Calculated properties

LuWO4 (0 1 0) surface (#13), 5.5 Å thick film; HSE03 (remark: doubtful: it includes the strain energy of another functional's geometry); surface energy 0.78 J/m²
AsP3 (R3), neutral P vacancy, 36-atom cell, As-rich; r²SCAN; E_form 2.02 eV
NiCu3 (1 1 0) surface (#123), 3.5 Å thick film; r²SCAN; electron work function 4.82 eV
ordered Cd0.4Zn0.6S0.8Se0.2 (1 0 0) surface (#44), 3.9 Å thick film; HSE06; E_vac − E_CBM 3.21 eV
CrMoAg6S8 (#38); SevenNet-0 (machine-learned potential); GH 10.76 GPa; VRH Young's modulus 30.20 GPa; frequency of the highest optical mode at Γ in the computed cell 414.6 cm-1; E_mix (ref. CrAg3S4 and MoAg3S4, both I-42m) -4.667 meV atom⁻¹; polycrystalline Poisson's ratio ν (Hill average) 0.404; polycrystalline P-wave velocity 3.753 km/s
MgP2 (#33); vdW-DF-cx; effective mass of electrons 0.48 m0
Sc5SnTe5 (1 0 0) surface (#12), 6.1 Å thick film; SOGGA; near-Fermi-level density of states (DOS, window half-width ≈ 0.2 eV) 0.628 states/eV per atom
LaRh6Ge3As (#187), Bi_Ge defect, sublattice concentration 1/9; rVV10; near-Fermi-level density of states (DOS, window half-width ≈ 0.4 eV) 0.426 states/eV per atom
Mg6SeSTe4 (Cm); WC; computed Eg 2.06 eV
Zr4CoIrPt2Cu4Al4 (#121); PBEsol; mean atomic volume 15.2 A^3/atom
Mg3MoO6 (#146), neutral V_Mo defect, 70-site supercell, all Δμ = 0 relative to the elemental phases; LDA (remark: doubtful: it includes the strain energy of another functional's geometry); E_form 17.40 eV
MgScCo4B4 (#123), neutral V_Mg defect, 40-atom simulation cell; PBEsol; near-Fermi-level density of states (DOS, window half-width ≈ 0.4 eV) 0.424 states/eV per atom